DFT results

r2SCAN gives MgIrPdGa intermetallic (Pmmm) an elastic constant C44 of 7.7 GPa, an elastic constant C55 of 86.2 GPa and an elastic constant C66 of 97.3 GPa.
r2SCAN gives Ca2Si5N8 (Cc) an elastic constant C11 of 328 GPa, an elastic constant C12 of 128 GPa, an elastic constant C13 of 105 GPa, an elastic constant C22 of 321 GPa, an elastic constant C23 of 99.8 GPa and an elastic constant C33 of 276 GPa.
r²SCAN+rVV10 gives Ca5As4 (Cmce) an elastic constant C11 of 104 GPa, an elastic constant C12 of 22.8 GPa, an elastic constant C13 of 23.7 GPa, an elastic constant C22 of 106 GPa, an elastic constant C23 of 30.3 GPa and an elastic constant C33 of 103 GPa.
r²SCAN+rVV10 gives barium silver gold telluride (BaAgAuTe2) (Cmme) (remark: elastically unstable) an elastic constant C44 of 8.3 GPa, an elastic constant C55 of 19.9 GPa and an elastic constant C66 of -6.2 GPa.
r2SCAN predicts that Ta3NbCo2 intermetallic (Fmm2) has an elastic constant C44 of 79.7 GPa, an elastic constant C55 of 78.0 GPa and an elastic constant C66 of 81.5 GPa.
r²SCAN+rVV10 predicts that AgScSn2Te4 (P2/m) has an elastic constant C44 of 38.1 GPa, an elastic constant C55 of 34.3 GPa, an elastic constant C66 of 23.0 GPa, an elastic constant C15 of -11.2 GPa, an elastic constant C25 of 12.8 GPa and an elastic constant C35 of -2.1 GPa.
r2SCAN gives VRhPdAu intermetallic (P4mm) an elastic constant C11 of 305 GPa, an elastic constant C12 of 110 GPa, an elastic constant C13 of 146 GPa, an elastic constant C33 of 245 GPa, an elastic constant C44 of 67.8 GPa and an elastic constant C66 of 32.4 GPa.
r2SCAN gives Ba3Pd3Ga intermetallic (C2/m) an elastic constant C46 of 0.5 GPa.